First-principles data

1. Al3 Ca2 Mn5 (space group I4/mmm, #139): r2SCAN, by a search for non-collinear orders net moment with spins free to turn 7.31 μB per formula unit